{"formula": "Fe₁₃Si₃", "sg": "#221", "case": "Os_Fe center (site 3 of 4), 1/26 substitution", "xc": "LDA", "density of electronic states g(E) within roughly 0.4 eV on either side of the Fermi level [states/eV per atom]": 1.076, "spin polarization around the Fermi energy [%]": 24.26, "M_tot per cell [μ_B]": 39.55, "largest single-site spin moment (m_max) [μ_B]": 2.351}
{"formula": "Ni₂YSb₂", "case": "(100)-oriented slab, film thickness ~9 Å, plane indexed on the ordered lattice, Pd replacing the outermost Ni atoms", "xc": "HSEsol", "calculated band gap [eV]": 0.00}
{"formula": "Co₇Zr₄Ge₃Si₃", "sg": "#160", "case": "V_Zr[0] center (13-fold site), 34-site supercell", "xc": "r2SCAN", "remark": "doubtful: the average over energy may be far from the value at the Fermi level itself, and can even change the other way", "density of electronic states g(E) within roughly 0.4 eV on either side of the Fermi level [states/eV per atom]": 0.471}
{"formula": "AlCu₁₄Au", "sg": "#38", "case": "V_Cu[0] center (site 2 of 7), 48-atom simulation cell, with respect to the elemental phases", "xc": "r2SCAN+SOC", "remark": "doubtful: it includes the strain energy of another functional's geometry", "E_form [eV]": 1.33}
{"formula": "NiSiP₂", "sg": "#115", "case": "V_Ni[0] center, 32-site supercell", "xc": "PBEsol", "density of electronic states g(E) within roughly 0.4 eV on either side of the Fermi level [states/eV per atom]": 0.414}
{"formula": "Cu5AlP", "sg": "P4/mmm", "case": "neutral Cu vacancy (12-fold site), 28-atom cell, from the pure elements", "xc": "LDA", "remark": "doubtful: it includes the strain energy of another functional's geometry", "E_form [eV]": 0.90}
{"formula": "ordered PtS₀.₇₅Se₁.₂₅", "sg": "#8", "case": "nanosheet, number of layers: 2", "xc": "mTASK", "calculated band gap [eV]": 1.16}
{"formula": "FeMg₂BaH₈", "sg": "#164", "case": "Ga_Mg center, 1/6 substitution", "xc": "r2SCAN", "remark": "doubtful", "M_tot per cell [μ_B]": 0.157, "largest single-site spin moment (m_max) [μ_B]": 0.029}
{"formula": "ordered W₀.₈Mo₀.₂N", "sg": "#187", "case": "Bi_W center (site 1 of 2), 1/16 substitution", "xc": "PBEsol", "density of electronic states g(E) within roughly 0.4 eV on either side of the Fermi level [states/eV per atom]": 0.375}
{"formula": "Rb3LuF6", "sg": "C2/m", "case": "(010) surface, 9.9 Å film", "xc": "HISS", "remark": "doubtful: it includes the strain energy of another functional's geometry", "surface energy γ [J/m²]": 0.29}
{"formula": "NbYN₂", "sg": "#194", "case": "Nb-site vanadium, 1/8 substitution", "xc": "PET-OMAD-S (machine-learned potential)", "energy of substitution [eV]": 1.17}
{"formula": "SrLiCuO2", "sg": "P-4m2", "xc": "DD-r2SCANH", "calculated band gap [eV]": 3.96}
{"formula": "LaAu2In2", "sg": "I4/mmm", "case": "(100) surface, 4.4 Å film", "xc": "SOGGA", "remark": "doubtful: it includes the strain energy of another functional's geometry", "surface energy γ [J/m²]": 1.08}
{"formula": "ordered Ta₀.₂₅Nb₁.₇₅C", "sg": "#8", "case": "near pair", "xc": "MACE-MPA-0 (machine-learned potential)", "remark": "doubtful: the cells may differ in a second way, such as a distortion that only some of them made, so their differences needn't come from the stated change", "pair association energy (negative favors association) [eV]": -0.071}
{"formula": "Sc₇BCl₁₂", "sg": "#148", "xc": "HSE06", "density of electronic states g(E) within roughly 0.4 eV on either side of the Fermi level [states/eV per atom]": 0.369}
{"formula": "Fe₂EuP₂", "sg": "#139", "case": "(1 0 1) face, film 3.5 angstroms in thickness", "xc": "HSEsol", "remark": "doubtful", "workfunction [eV]": 4.63}
{"formula": "Cu₄PtMg", "sg": "#216", "xc": "r2SCAN", "lattice parameter a [Å]": 6.795}
{"formula": "GaCuTi₄N₂", "sg": "#187", "case": "(112̄0) face, film 4.4 angstroms in thickness", "xc": "HSE06", "density of electronic states g(E) within roughly 0.2 eV on either side of the Fermi level [states/eV per atom]": 0.537}
{"formula": "VMo2C2", "sg": "R-3m", "case": "(11-20) surface, 7.4 Å film", "xc": "LDA", "remark": "doubtful: it includes the strain energy of another functional's geometry", "surface energy γ [J/m²]": 3.52}
{"formula": "ZrSc₃O₆", "sg": "#11", "case": "Br_O center (site 2 of 6), 1/24 substitution", "xc": "r2SCAN", "density of electronic states g(E) within roughly 0.4 eV on either side of the Fermi level [states/eV per atom]": 0.109}
{"formula": "ZrAuAgK₂Te₄", "sg": "#21", "xc": "SCAN+rVV10", "directional harmonic mean hole mass ⟨1/mh*⟩⁻¹ [m_0]": 0.682, "energy of mixing ΔE_mix (reference states: K₂Ag₂ZrTe₄ and K₂Au₂ZrTe₄, both in space group C222) [meV per atom]": 1.430}
{"formula": "Au2Cu3InSn6", "sg": "P-3m1", "case": "(10-10) surface, 7.4 Å film", "xc": "r2SCAN", "workfunction [eV]": 4.47}
{"formula": "Co₃Y₂Ge", "sg": "#194", "case": "Co_Ge[0] center, 36-atom simulation cell, with respect to the elemental phases", "xc": "HSE06", "remark": "doubtful: it includes the strain energy of another functional's geometry", "E_form [eV]": -10.54}
{"formula": "IrCs₄S₂O₂", "sg": "#2", "xc": "r2SCAN", "G_Hill [GPa]": 6.98, "isotropic Young's modulus in the Voigt–Reuss–Hill (VRH) scheme [GPa]": 18.88, "highest zone-center phonon frequency of the computed cell [cm-1]": 771.9, "largest single-site spin moment (m_max) [μ_B]": 0.434, "Poisson's ratio (Voigt–Reuss–Hill average)": 0.352, "longitudinal wave velocity of the polycrystalline aggregate [km/s]": 2.469}